Simulation summary

tetragonal SnGe7 (I-42m), neutral Ge vacancy (site 3 of 3), 32-atom cell, Sn-rich growth conditions; revPBE (remark: doubtful: it includes the strain energy of another functional's geometry); formation enthalpy: 1.8 eV
cubic BaSrTi2O6 (BST 50/50) (Fm-3m); SevenNet-0 (machine-learned potential); heat of formation: -3.1 eV per atom
PbCdTeSO6 (Pm); DFT-PBEsol; mean atomic volume: 15 Å3/atom
α-rhombohedral elemental boron, neutral B self-interstitial, 48-atom supercell, referenced to the pure elements; PET-MAD-S 1.6+D3(BJ) (machine-learned potential); formation enthalpy: 2.3 eV
half-Heusler TiPtGe, neutral Ti self-interstitial, 48 atoms per supercell; DFT-PBEsol (remark: doubtful: the moment doesn't fit the electron count, so bands are partly filled on this k-mesh); net spin magnetization integrated over the cell: 2.222 Bohr magnetons; maximum site-projected spin moment: 0.878 Bohr magnetons
antiperovskite Ca3PbO (Pm-3m); DFT (r2SCAN); B_0: 58 GPa
Nb2S3Te (Pmn21), sheet, 1 layer; PBE+D3(BJ); cleavage energy: 0.5 J/m²
(11-20) trigonal HfZr2S6 surface (P-3m1), 7.0 Å thick film; DFT (r2SCAN); calculated energy gap: 1.3 eV
beta-trigermanium tetranitride, C substitutional on N (site 1 of 2), site fraction 1/16; DFT (LDA) (remark: doubtful: it includes the strain energy of another functional's geometry); energy of substitution: 3.5 eV
1T-lithium titanium disulfide (P-3m1); RPBE; D(E) averaged from about 0.4 eV below to about 0.4 eV above E_F: 0.450 states/eV per atom
MgZnSnSiN4 (I-4); DFT-PBE; mean atomic volume: 12 Å3/atom
(11-20) rhombohedral Cd2SSe surface (R-3m), 6.0 Å thick film; PW91; electron work function: 4.8 eV